compound  symmetry  case  method  result  experiment
beta-silicon nitride  -  -  DFT (PBEsol)  calculated band gap 4.17 eV  Si3N4 (amorphous): band gap = 5.0 eV (approximate value)
AgAl6Hf4Zn  C2/m  -  DFT (PBEsol)  minimum distance from Hf to its nearest neighbors 3.034 angstrom; largest Hf–ligand distance in the first coordination shell 3.294 angstrom  -
C2CrTa  R-3m  -  PET-OMat-S (machine-learned potential)  ΔH_f -0.21 eV per atom  -
CrMn2S3  C2/m  -  WC  total magnetic moment per atom 0.11 μB per atom  -
AsGa2P  F-43m  -  DFT (PBEsol)  lattice parameter along the a axis 11.10 angstrom; ρ_calc 4.773 g/cm³; mean NN distance 2.383 angstrom  -
Ta3V3GaGe  R3  at 10 GPa  PET-MAD-S 1.6 (machine-learned potential)  V/N 14.5 Å³ per atom  -
GeO4Si  Cmmm  -1.2% [001] uniaxial strain  DFT (PBEsol)  lowest optical phonon frequency at Γ (imaginary shown as negative) 177.2 cm-1; one-third of the trace of the high-frequency dielectric tensor 3.853  -
cadmium silicon phosphide (CdSiP2)  I-42d  in the CdGeP2 lattice  DFT (r2SCAN)  mean NN distance 2.375 angstrom; mean distance between the silicon site and the 4 closest atoms 2.294 angstrom  -
As5Ga3In3Sb  Cm  -  DFT (LDA)  ΔH_f -0.22 eV per atom  -
Al2CHf4N  P-3m1  -  PBEsol+SOC  mean density of states in a window of roughly ±0.2 eV centred on E_F 0.359 states/eV per atom  -
potassium chromite (KCrO2)  C2/m  -  DFT (PBEsol)  ρ_calc 4.380 g/cm³; mean NN distance 2.164 angstrom; lattice parameter along the a axis 5.201 angstrom; unit-cell parameter b 3.047 angstrom; c 6.151 angstrom; conventional unit cell angle β 106.8 degrees  -
γ-copper(I) bromide  F-43m  biaxially strained by -1% in the (111) plane  GW (G0W0 from PBE)  calculated band gap 1.25 eV  unstrained CuBr (F-43m): band gap = 3.0 eV